formula	symmetry	theory	remark	result
AgMn3Sn2S8	R3m	DFT (r2SCAN)	-	bulk modulus 69 GPa
La2Sn3Bi3	Pmmm	r2SCAN+rVV10	-	shear modulus 17.0 GPa; Young's modulus 46.5 GPa; Poisson ratio 0.37; density 8.98 g/cm³; hydrostatic bulk modulus 58.2 GPa; universal anisotropy index 1.1
BaZnIrO5	C2/c	hybrid DFT (HSE06)	-	calculated least direct gap 1.67 eV
AlSe	P63mc	hybrid DFT (HSE06)	-	calculated least direct gap 2.95 eV; calculated band gap with spin-orbit coupling 1.82 eV
C15H8Cl5NO	P-1	r2SCAN+rVV10	-	energy above hull 319 meV/atom; cohesive energy 5.01 eV/atom; density 1.75 g/cm³
Y2NiPt	Pmc21	DFT (r2SCAN)	-	electrons per atom (filled shells, Y 4d) 2.0; band centre from the Fermi level (filled shells, Y 4d) -2.33 eV; electrons per atom (filled shells, Ni 3d) 8.9; band centre from the Fermi level (filled shells, Ni 3d) -1.56 eV; electrons per atom (filled shells, Pt 5d) 9.0; band centre from the Fermi level (filled shells, Pt 5d) -3.74 eV
SrCrVO5	C2/c	r2SCAN+U	-	electrons per atom (filled shells, Cr 3d) 4.0; band centre from the valence band top (filled shells, Cr 3d) -2.75 eV; electrons per atom (filled shells, V 3d) 2.9; band centre from the valence band top (filled shells, V 3d) -5.56 eV; electrons per atom (filled shells, O 2p) 4.9; band centre from the valence band top (filled shells, O 2p) -4.23 eV
Ba3PdAs	P21/c	r2SCAN+rVV10	-	states at the Fermi level 0.39 per eV per atom
Ga2Se2S	Cc	DFT (r2SCAN)	-	elastic constant (C11) 54.0 GPa; elastic constant (C12) 21.1 GPa; elastic constant (C13) 14.3 GPa; elastic constant (C22) 68.3 GPa; elastic constant (C23) 18.8 GPa; elastic constant (C33) 108 GPa
Li4ZrNbTe2O12	P1	DFT (r2SCAN)	-	nearest neighbours (Te–O) 1.90 Å; nearest neighbours (Nb–O) 1.91 Å; nearest neighbours (Li–O) 1.97 Å; nearest neighbours (Zr–O) 2.02 Å
Co3As	Cmcm	DFT (r2SCAN)	-	formation energy 0.03 eV per atom
Na4Tm3ScTe8	R-3m	hybrid DFT (HSE06)	4f levels left out	calculated band gap 1.70 eV
C13H9Cl2N5O2S	P-1	r2SCAN+rVV10	-	electron mass (at 10° from b) 4.9 m_e; electron mass (at 18° from [101]) 10 m_e; electron mass (at 18° from [10−1]) 26 m_e
La2NiZn5	Cmcm	DFT (r2SCAN)	-	nearest neighbours (Ni–Zn) 2.47 Å; nearest neighbours (Zn–Zn) 2.49 Å; nearest neighbours (La–Ni) 3.04 Å; nearest neighbours (La–Zn) 3.09 Å
Na2TlIrCl8	P2/m	r2SCAN+rVV10	-	electron density of states mass 3.4 m_e; effective density of conduction states at 300 K 1.6e+20 per cm³; distance to the next conduction band 1.09 eV; hole mass 4.6 m_e; hole density of states mass 7.3 m_e; effective density of valence states at 300 K 4.9e+20 per cm³
La5Zr3N8	R-3m	DFT (r2SCAN)	-	electrons per atom (filled shells, La 5d) 1.6; band centre from the Fermi level (filled shells, La 5d) -2.89 eV; electrons per atom (filled shells, La 4f) 0.2; band centre from the Fermi level (filled shells, La 4f) -2.41 eV; electrons per atom (filled shells, Zr 4d) 2.1; band centre from the Fermi level (filled shells, Zr 4d) -3.37 eV